Simulation summary

At the r²SCAN level, ScPt2Sn (I4/mmm) shows an ab-plane ρ × λ of 10.76 10⁻¹⁶ Ω m² and a bulk resistivity × MFP, c direction of 9.829 10⁻¹⁶ Ω m².
At the r²SCAN level, TiZr3 (Pm-3m) shows an ab-plane ρ × λ of 6.394 10⁻¹⁶ Ω m² and a bulk resistivity × MFP, c direction of 6.420 10⁻¹⁶ Ω m².
At the r²SCAN level, ZnSr3 (P4/mmm, tetragonal) shows an ab-plane ρ × λ of 24.16 10⁻¹⁶ Ω m² and a bulk resistivity × MFP, c direction of 20.55 10⁻¹⁶ Ω m².
According to GGA-PBEsol, AlGa2Zr (P4/mmm, tetragonal) has an ab-plane ρ × λ of 8.632 10⁻¹⁶ Ω m², a bulk resistivity × MFP, c direction of 9.208 10⁻¹⁶ Ω m², a Poisson's ratio from the Hill-averaged bulk and shear moduli of 0.312, an isotropic aggregate VP of 5.110 km s⁻¹, a polycrystalline shear wave velocity of 2.670 km s⁻¹ and a θD from elastic constants of 347.9 K.
At the r²SCAN level, IrCu (P4/nmm) (on the lattice of AgCu) shows an ab-plane ρ × λ of 10.67 10⁻¹⁶ Ω m² and a bulk resistivity × MFP, c direction of 14.08 10⁻¹⁶ Ω m².
According to r²SCAN, Pd2Cu (I4/mmm) has an ab-plane ρ × λ of 6.953 10⁻¹⁶ Ω m² and a bulk resistivity × MFP, c direction of 10.43 10⁻¹⁶ Ω m².
According to GGA-PBEsol, Sn2RuNiLa (I-4m2, tetragonal) has an ab-plane ρ × λ of 21.74 10⁻¹⁶ Ω m², a bulk resistivity × MFP, c direction of 11.28 10⁻¹⁶ Ω m², a Poisson's ratio from the Hill-averaged bulk and shear moduli of 0.346, an isotropic aggregate VP of 4.257 km s⁻¹, a polycrystalline shear wave velocity of 2.066 km s⁻¹ and a θD from elastic constants of 250.6 K.
At the r²SCAN level, InPt2Mg (I4/mmm, tetragonal) shows an ab-plane ρ × λ of 18.75 10⁻¹⁶ Ω m² and a bulk resistivity × MFP, c direction of 7.323 10⁻¹⁶ Ω m².
At the r²SCAN level, AlHf2 (I4/mmm, tetragonal) shows an ab-plane ρ × λ of 13.18 10⁻¹⁶ Ω m² and a bulk resistivity × MFP, c direction of 41.94 10⁻¹⁶ Ω m².
At the r²SCAN level, CoGa2 (P4/mmm) shows an ab-plane ρ × λ of 7.768 10⁻¹⁶ Ω m² and a bulk resistivity × MFP, c direction of 15.99 10⁻¹⁶ Ω m².
According to GGA-PBEsol, Ga3ZnTa2 (R-3m, rhombohedral) has an ab-plane ρ × λ of 19.70 10⁻¹⁶ Ω m², a bulk resistivity × MFP, c direction of 20.65 10⁻¹⁶ Ω m², a Poisson's ratio from the Hill-averaged bulk and shear moduli of 0.271, an isotropic aggregate VP of 4.931 km s⁻¹, a polycrystalline shear wave velocity of 2.764 km s⁻¹ and a θD from elastic constants of 372.6 K.
According to LAK, Al ([111] axis strained uniaxially by -1.2%) has an ab-plane ρ × λ of 5.400 10⁻¹⁶ Ω m², a bulk resistivity × MFP, c direction of 5.759 10⁻¹⁶ Ω m², an E(ε) − E(0) of 0.983 meV/atom and an axial stress under uniaxial loading (tensile positive) of -1.444 GPa.
According to GGA-PBEsol, CuPt2Si (P4/mmm, tetragonal) (keeping the Rh2CuSi lattice) has an ab-plane ρ × λ of 9.085 10⁻¹⁶ Ω m² and a bulk resistivity × MFP, c direction of 8.516 10⁻¹⁶ Ω m².
According to r²SCAN, Zr2CO (R-3m) has an ab-plane ρ × λ of 9.544 10⁻¹⁶ Ω m² and a bulk resistivity × MFP, c direction of 30.71 10⁻¹⁶ Ω m².
At the r²SCAN level, PdLaCa (I4mm, tetragonal) shows an ab-plane ρ × λ of 16.21 10⁻¹⁶ Ω m² and a bulk resistivity × MFP, c direction of 17.98 10⁻¹⁶ Ω m².
At the GGA-PBEsol level, La2Ag2SiZn (P3m1, trigonal) shows an ab-plane ρ × λ of 19.10 10⁻¹⁶ Ω m², a bulk resistivity × MFP, c direction of 12.75 10⁻¹⁶ Ω m² and a Poisson's ratio from the Hill-averaged bulk and shear moduli of 0.423.
According to GGA-PBEsol, InAuSc2 (P4/mmm, tetragonal) has an ab-plane ρ × λ of 16.28 10⁻¹⁶ Ω m², a bulk resistivity × MFP, c direction of 10.98 10⁻¹⁶ Ω m², a Poisson's ratio from the Hill-averaged bulk and shear moduli of 0.316, an isotropic aggregate VP of 4.176 km s⁻¹, a polycrystalline shear wave velocity of 2.166 km s⁻¹ and a θD from elastic constants of 264.6 K.
At the GGA-PBEsol level, CuPdBa2P2 (P-6m2, hexagonal) shows an ab-plane ρ × λ of 20.63 10⁻¹⁶ Ω m², a bulk resistivity × MFP, c direction of 5510 10⁻¹⁶ Ω m², a Poisson's ratio from the Hill-averaged bulk and shear moduli of 0.281, an isotropic aggregate VP of 4.434 km s⁻¹, a polycrystalline shear wave velocity of 2.449 km s⁻¹ and a θD from elastic constants of 285.6 K.
At the r²SCAN level, HfTiGe2 (R-3m) shows an ab-plane ρ × λ of 36.80 10⁻¹⁶ Ω m² and a bulk resistivity × MFP, c direction of 28.66 10⁻¹⁶ Ω m².
At the GGA-PBEsol level, Pt3Cd (P4/mmm) (on the lattice of Pt3Au) shows an ab-plane ρ × λ of 5.718 10⁻¹⁶ Ω m² and a bulk resistivity × MFP, c direction of 15.80 10⁻¹⁶ Ω m².
At the MGGAC level, Ir ([111] axis strained uniaxially by -1.5%) shows an ab-plane ρ × λ of 3.756 10⁻¹⁶ Ω m² and a bulk resistivity × MFP, c direction of 3.869 10⁻¹⁶ Ω m².
At the GGA-PBEsol level, GaIr3 (P4/mmm, tetragonal) shows an ab-plane ρ × λ of 6.366 10⁻¹⁶ Ω m², a bulk resistivity × MFP, c direction of 8.722 10⁻¹⁶ Ω m², a Poisson's ratio from the Hill-averaged bulk and shear moduli of 0.332, an isotropic aggregate VP of 4.841 km s⁻¹, a polycrystalline shear wave velocity of 2.431 km s⁻¹ and a θD from elastic constants of 336.7 K.
At the GGA-PBEsol level, TiZrN2 (P4/mmm, tetragonal) shows an ab-plane ρ × λ of 6.464 10⁻¹⁶ Ω m², a bulk resistivity × MFP, c direction of 6.227 10⁻¹⁶ Ω m² and an energy per atom referenced to the P-6m2 structure of -47.92 meV/atom.
At the r²SCAN level, Au ([111] axis strained uniaxially by +0.75%) shows an ab-plane ρ × λ of 8.451 10⁻¹⁶ Ω m² and a bulk resistivity × MFP, c direction of 8.525 10⁻¹⁶ Ω m².
According to r²SCAN, PdRh (P4/mmm, tetragonal) has an ab-plane ρ × λ of 4.276 10⁻¹⁶ Ω m² and a bulk resistivity × MFP, c direction of 3.841 10⁻¹⁶ Ω m².
According to r²SCAN, Ru2GeZn (P4/mmm, tetragonal) has an ab-plane ρ × λ of 6.285 10⁻¹⁶ Ω m² and a bulk resistivity × MFP, c direction of 6.224 10⁻¹⁶ Ω m².
At the r²SCAN level, TiHfN (P3m1, trigonal) shows an ab-plane ρ × λ of 11.37 10⁻¹⁶ Ω m² and a bulk resistivity × MFP, c direction of 9.799 10⁻¹⁶ Ω m².
According to GGA-PBEsol, NiAgSb2 (P-3m1, trigonal) has an ab-plane ρ × λ of 11.36 10⁻¹⁶ Ω m² and a bulk resistivity × MFP, c direction of 20.99 10⁻¹⁶ Ω m².
According to r²SCAN, alpha-W2C (P-3m1, trigonal) has an ab-plane ρ × λ of 8.269 10⁻¹⁶ Ω m² and a bulk resistivity × MFP, c direction of 5.835 10⁻¹⁶ Ω m².
According to optPBE-vdW, Li2PtCa (P4/mmm, tetragonal) has an ab-plane ρ × λ of 27.81 10⁻¹⁶ Ω m², a bulk resistivity × MFP, c direction of 14.01 10⁻¹⁶ Ω m², a Poisson's ratio from the Hill-averaged bulk and shear moduli of 0.275, an isotropic aggregate VP of 3.524 km s⁻¹, a polycrystalline shear wave velocity of 1.962 km s⁻¹ and a θD from elastic constants of 240.9 K.
At the GGA-PBEsol level, Ag2RhMg3 (P4/mmm, tetragonal) shows an ab-plane ρ × λ of 12.63 10⁻¹⁶ Ω m², a bulk resistivity × MFP, c direction of 12.21 10⁻¹⁶ Ω m², a Poisson's ratio from the Hill-averaged bulk and shear moduli of 0.294, an isotropic aggregate VP of 4.596 km s⁻¹, a polycrystalline shear wave velocity of 2.482 km s⁻¹ and a θD from elastic constants of 322.9 K.
According to r²SCAN+D3(BJ), hcp Zn (input structure: Cmcm, No. 63) has an ab-plane ρ × λ of 10.42 10⁻¹⁶ Ω m², a bulk resistivity × MFP, c direction of 7.365 10⁻¹⁶ Ω m² and an energy relative to hcp of 0.00 meV/atom.